First-principles data

When AlGa3In2N6 (Cm) is calculated with PBEsol, the minimum first-shell coordination distance d_min of In is 2.085 Å and the maximum distance from In to its first-shell neighbors is 2.177 Å.